gaseous Mn(OH)(hfac), name: (hexafluoroacetylacetonato)(hydroxo)manganese / ωB97X-D3(BJ) / stockholder (Hirshfeld) charge on Mn 0.57 e / sum of Hirshfeld atomic charges over the OH ligand -0.29 e / Hirshfeld charge on the hexafluoroacetylacetonato ligand -0.28 e / Hirshfeld N<sub>α</sub> − N<sub>β</sub> for the Mn atom 4.68 / Hirshfeld spin population on the hydroxo ligand 0.15 / Hirshfeld α−β spin population on the hexafluoroacetylacetonato ligand 0.17
gaseous MnCp(CO)2(N2), name: dicarbonyl(cyclopentadienyl)(dinitrogen)manganese / ωB97X-D3(BJ) / stockholder (Hirshfeld) charge on Mn 0.03 e / Hirshfeld (stockholder) charge of coordinated cyclopentadienyl 0.06 e / net charge on each carbonyl ligand from Hirshfeld population analysis -0.05 e / Hirshfeld charge on the dinitrogen ligand 0.02 e